According to r2SCAN+rVV10, an oxygen-on-antimony substitution (OSb) in gallium antimonide (GaSb) (remark: this charge state isn't settled) has a distance between O and its nearest neighbor Ga in the -1 charge state of 1.99 angstrom and an oxygen displacement from the lattice site in the -1 charge state of 0.72 angstrom.